DFT results

| formula | symmetry | functional | net magnetic moment [μB per atom] |
|---|---|---|---|
| orthorhombic Ir<sub>4</sub>BeSi<sub>2</sub> | Pnma | GGA-PBEsol | 0.00 |
| cubic ScNb | Pm-3m | r²SCAN | 0.00 |
| tetragonal Li<sub>4</sub>CuZnSi<sub>2</sub> | P-4m2 | GGA-PBEsol | 0.00 |
| Li2GeSe3 | Amm2 | r²SCAN | 0.00 |
| trigonal Si<sub>19</sub>As<sub>6</sub>H<sub>6</sub>F<sub>4</sub> | P3 | r²SCAN | 0.00 |
| triclinic Ni<sub>13</sub>O<sub>20</sub> | P-1 | r2SCAN+U | 0.36 |
| cubic MgNb<sub>6</sub>In | Pm-3 | r²SCAN | 0.00 |
| monoclinic Ga<sub>4</sub>V<sub>2</sub>O<sub>11</sub> | P2<sub>1</sub>/c | r²SCAN | 0.00 |